Calculations on a Sn-on-Mg substitution in NaCl-type MgSe (1 out of 27) with PBEsol yield a substitution energy of 2.0 eV.
With HSE06, we obtain for the (100) surface plane of thallium copper bismuth chloride TlCuBiCl6 in C2 (13.8-Å-thick slab) a surface energy of 0.1 J/m².